[HSE12s] orthorhombic Co2 Ni1 Rb2 S4 [Fmmm]: magnetization M = 0.22 μB per atom
[MACE-MPA-0+D3(BJ) (machine-learned potential)] monoclinic Ir2 S1 Sb2 Te1 [P21]: average volume per atom = 20.3 Å3/atom